DFT results

crystal  symmetry  method  result  expt.
Ni2B  Fddd  DFT-r2SCAN  ρ_calc 8.31 g/cm3; energy relative to competing phases 24 meV per atom; crystal binding energy relative to isolated atoms 5.43 eV per atom; Fermi-level density of states 0.62 per eV per atom  Ni2B (CuAl2 type, I4/mcm): density 7.9 g/cm³
K2CuVSe2S2  Fdd2  DFT-r2SCAN  ρ_calc 3.27 g/cm3; energy relative to competing phases 2 meV per atom; crystal binding energy relative to isolated atoms 3.78 eV per atom  -
CaAs2O6  P-31m  r2SCAN+rVV10  ρ_calc 4.64 g/cm3; energy relative to competing phases -84 meV per atom; crystal binding energy relative to isolated atoms 4.83 eV per atom  -
Ga3GeO6  Cm  DFT-r2SCAN  ρ_calc 5.74 g/cm3; energy relative to competing phases 169 meV per atom; crystal binding energy relative to isolated atoms 4.75 eV per atom; Fermi-level density of states 0.11 per eV per atom  -
Pd4BH2  Cmmm  DFT-r2SCAN  ρ_calc 9.59 g/cm3; energy relative to competing phases 14 meV per atom; crystal binding energy relative to isolated atoms 4.06 eV per atom; Fermi-level density of states 0.20 per eV per atom  -
InAl4As5  C2221  r2SCAN+rVV10  ρ_calc 4.19 g/cm3; energy relative to competing phases 4 meV per atom; crystal binding energy relative to isolated atoms 3.85 eV per atom  -
BeWO4 (beryllium tungstate)  I41/amd  DFT-r2SCAN  ρ_calc 7.91 g/cm3; energy relative to competing phases 97 meV per atom; crystal binding energy relative to isolated atoms 6.29 eV per atom  -
KAl3SnP4  R3m  r2SCAN+rVV10  ρ_calc 2.91 g/cm3; energy relative to competing phases 34 meV per atom; crystal binding energy relative to isolated atoms 3.92 eV per atom  -
TiNb2Mo  F-43m  DFT-r2SCAN  ρ_calc 8.09 g/cm3; energy relative to competing phases 78 meV per atom; crystal binding energy relative to isolated atoms 5.79 eV per atom; Fermi-level density of states 1.44 per eV per atom  -
Mg8Ti4O7N5  C2/m  DFT-r2SCAN  ρ_calc 4.16 g/cm3; energy relative to competing phases 24 meV per atom; crystal binding energy relative to isolated atoms 5.64 eV per atom; Fermi-level density of states 0.15 per eV per atom  -
SnSi  F-43m  DFT-r2SCAN  ρ_calc 4.48 g/cm3; energy relative to competing phases 149 meV per atom; crystal binding energy relative to isolated atoms 3.81 eV per atom  -
L12 Ni3Pd  Pm-3m  DFT-r2SCAN  ρ_calc 9.99 g/cm3; energy relative to competing phases 44 meV per atom; crystal binding energy relative to isolated atoms 4.48 eV per atom; Fermi-level density of states 1.24 per eV per atom  -
CuNb2BSe2  P3m1  DFT-r2SCAN  ρ_calc 7.03 g/cm3; energy relative to competing phases 121 meV per atom; crystal binding energy relative to isolated atoms 5.36 eV per atom; Fermi-level density of states 0.17 per eV per atom  -
LiNb3  Pm-3n  DFT-r2SCAN  ρ_calc 6.94 g/cm3; crystal binding energy relative to isolated atoms 4.83 eV per atom; Fermi-level density of states 1.209 per eV per atom  -
Fe2Mo3O8  P63mc  r2SCAN+U  ρ_calc 5.98 g/cm3  density 5.96 g/cm³ (kamiokite, measured specific gravity)
Pt2VO6  C2/m  r2SCAN+U  ρ_calc 8.99 g/cm3; energy relative to competing phases 41 meV per atom  -
CdBi2  P21/c  r2SCAN+rVV10  ρ_calc 9.60 g/cm3; crystal binding energy relative to isolated atoms 2.07 eV per atom; Fermi-level density of states 0.45 per eV per atom  -
Rh2B  Pbcn  DFT-r2SCAN  ρ_calc 10.06 g/cm3; energy relative to competing phases 42 meV per atom; crystal binding energy relative to isolated atoms 5.96 eV per atom; Fermi-level density of states 0.92 per eV per atom  -
Re2SiO6  P-31m  DFT-r2SCAN  ρ_calc 9.96 g/cm3; energy relative to competing phases 80 meV per atom; crystal binding energy relative to isolated atoms 6.11 eV per atom  -
CaSc4B4ON2  P-3m1  DFT-r2SCAN  ρ_calc 3.82 g/cm3; energy relative to competing phases 102 meV per atom; crystal binding energy relative to isolated atoms 6.23 eV per atom; Fermi-level density of states 0.21 per eV per atom  -
LaTaO4 (lanthanum orthotantalate)  P21/c  DFT-r2SCAN  ρ_calc 8.02 g/cm3; energy relative to competing phases 45 meV per atom; crystal binding energy relative to isolated atoms 7.35 eV per atom  -
ScSbTe3  R3m  r2SCAN+rVV10  ρ_calc 5.86 g/cm3; energy relative to competing phases 15 meV per atom; crystal binding energy relative to isolated atoms 3.67 eV per atom  -
MgVO3  P-1  r2SCAN+U  ρ_calc 4.09 g/cm3; energy relative to competing phases 21 meV per atom  -
OsBeGe  I4mm  DFT-r2SCAN  ρ_calc 12.42 g/cm3; energy relative to competing phases 13 meV per atom; crystal binding energy relative to isolated atoms 5.45 eV per atom  -